Calculated properties

When the (10-10) surface plane of Hf3RhPd2Al3 (#189) (6.2 Å thick layer) is calculated with HSE06, the average DOS within approximately ±0.2 eV of the Fermi level is 0.679 states/eV per atom.

We ran PBEsol on the (101) surface plane of Zr4TiZn (#123) (12.0 Å thick layer) and found that its average DOS within approximately ±0.2 eV of the Fermi level is 1.347 states/eV per atom.

We ran HSE06 on the (100) surface plane of LaPd5Ag2 (#139) (8.3 Å thick layer) (remark: doubtful) and found that its average DOS within approximately ±0.2 eV of the Fermi level is 0.148 states/eV per atom.

We ran r2SCAN+SOC on Sc4Pt2AgZn (#166) and found that its average DOS within approximately ±0.2 eV of the Fermi level is 0.560 states/eV per atom.

When the (001) surface plane of Al5S8 (#216) (4.9 Å thick layer) is calculated with r2SCAN+D3(BJ)-ATM, the average DOS within approximately ±0.2 eV of the Fermi level is 0.389 states/eV per atom.

We ran HSE12s on the (10-10) surface plane of LaVN2 (#152) (11.2 Å thick layer) and found that its average DOS within approximately ±0.2 eV of the Fermi level is 0.149 states/eV per atom, its spin polarization ratio near the Fermi energy is 2.25 % and its maximum spin magnetic moment on a single atom is 1.314 μB.

When a (110) film of TaNbVW (t ≈ 11 Å, outermost Nb atoms replaced with Hf) is calculated with PBEsol, the average DOS within approximately ±0.2 eV of the Fermi level is 1.296 states/eV per atom.

When the (110) surface plane of Ir2PtNiAl4 (#99) (6.2 Å thick layer) is calculated with r2SCAN, the average DOS within approximately ±0.2 eV of the Fermi level is 0.494 states/eV per atom.

We ran HSE06 on a (001) film of Rh2Ni3 (slab thickness ca. 13 Å, Miller indices {110} in the underlying cubic lattice, Cu substitution at the outermost Ni positions) and found that its average DOS within approximately ±0.2 eV of the Fermi level is 0.362 states/eV per atom, its spin polarization ratio near the Fermi energy is -26.92 % and its maximum spin magnetic moment on a single atom is 1.158 μB.

We ran r2SCAN+SOC on BaSr (Fd-3m) and found that its average DOS within approximately ±0.2 eV of the Fermi level is 1.527 states/eV per atom and its average Fermi velocity is 2.360 10⁵ m/s.

We ran r2SCAN on the (11-20) surface plane of SrZn2In (#160) (4.4 Å thick layer) and found that its average DOS within approximately ±0.2 eV of the Fermi level is 0.853 states/eV per atom.

We ran r2SCAN on the (110) surface plane of CoPt2 (#141) (4.0 Å thick layer) and found that its average DOS within approximately ±0.2 eV of the Fermi level is 0.793 states/eV per atom, its spin polarization ratio near the Fermi energy is -38.58 % and its maximum spin magnetic moment on a single atom is 2.326 μB.

We ran optB86b-vdW on the (11-20) surface of CaPtGa (P-6m2) (10.7 Å film) and found that its average DOS within approximately ±0.2 eV of the Fermi level is 0.578 states/eV per atom.

When a (001) film of HfZr2Rh3 (about 15 Å thick, orientation given in the ordered crystal's axes, with iridium in place of the outermost rhodium) is calculated with rev-vdW-DF2, the average DOS within approximately ±0.2 eV of the Fermi level is 0.486 states/eV per atom.

We ran LDA on the (110) surface of TiNiZnIn (F-43m) (4.4 Å film) and found that its average DOS within approximately ±0.2 eV of the Fermi level is 1.097 states/eV per atom.

We ran TM on the (100) surface plane of BaScSi (#129) (9.5 Å thick layer) and found that its average DOS within approximately ±0.2 eV of the Fermi level is 1.235 states/eV per atom.